{"compound": "ScAlSn", "space_group": "Cmcm, orthorhombic", "method": "DFT (r2SCAN)", "absorption of a small sphere in water (400 to 700 nm) [μm²/μm³]": 14, "absorption of a small sphere in water (700 to 1350 nm) [μm²/μm³]": 4.7}